{"compound": "trigonal Al2InP3(11-20) surface", "space_group": "P3m1", "system": "7.9 Å thick film", "method": "PBE", "ionization potential [eV]": 5.60}